Calculated properties

When carbon-site tin (Sn_C) in 3C-SiC (+2 charge state with 2 unpaired e⁻, excluding scattering by free carriers) is calculated with PBEsol (partly with r2SCAN force constants) + T-matrix and Boltzmann transport (remark: the same calculation in r2SCAN missed its lab check on dopants that give free carriers; the defect's scattering is probably a little low; leaves out scattering by the defect's spin or reorientation; may not be converged in the phonon mesh; rough, as its electronic state depends on the k-points), the concentration of defects at which the phonon thermal conductivity at 300 K falls by 10% is 1.5e+18 cm^-3 and the concentration of defects at which the phonon thermal conductivity at 300 K falls by 50% is 2.7e+19 cm^-3.

We ran PBEsol (partly with r2SCAN force constants) + T-matrix and Boltzmann transport on zinc-site rhodium (Rh_Zn) in ZnO (charge q = 0, 2S = 3, direction-averaged) (remark: the same calculation in r2SCAN missed its lab check; leaves out scattering by the defect's spin or reorientation) and found that its concentration of defects at which the phonon thermal conductivity at 300 K falls by 10% is 8.1e+18 cm^-3 and its concentration of defects at which the phonon thermal conductivity at 300 K falls by 50% is 2e+20 cm^-3.